DFT results

| Compound | Symmetry | System | Method | Result |
|---|---|---|---|---|
| Ga6N3P2As | Pm | - | HSE06 | density of states within about 0.4 eV of the Fermi level 0.012 states/eV per atom |
| CCr2N3W2 | P-6m2, no. 187 | - | r2SCAN+SOC | density of states within about 0.4 eV of the Fermi level 0.556 states/eV per atom |
| HfMo3V8 | P3m1, no. 156 | Mn_V center (site 4 of 4), 1/24 substitution | r2SCAN | density of states within about 0.4 eV of the Fermi level 0.742 states/eV per atom |
| PRhTa | Pnma, no. 62 | Sb_P center, 1/8 substitution | r2SCAN+SOC | density of states within about 0.4 eV of the Fermi level 0.497 states/eV per atom |
| Nd2CuZn4Ga3 | P-4m2 | - | BEEF-vdW | density of states within about 0.4 eV of the Fermi level 1.301 states/eV per atom; spin polarisation near the Fermi level 65.85 %; largest spin moment on one atom 3.268 μB |
| Ca3PtZn8 | R-3m, no. 166 | In_Zn center (6-fold site), 1/32 substitution | PBEsol | density of states within about 0.4 eV of the Fermi level 0.413 states/eV per atom |
| 1T-PtSe2 | P-3m1 | - | rMGGAC | density of states within about 0.4 eV of the Fermi level 0.165 states/eV per atom |
| MoS2Te2Ti | P-6m2, no. 187 | Al_Mo center, 1/4 substitution | PBEsol | density of states within about 0.4 eV of the Fermi level 0.699 states/eV per atom; net spin moment of the cell 0.000 μB; largest spin moment on one atom 0.000 μB |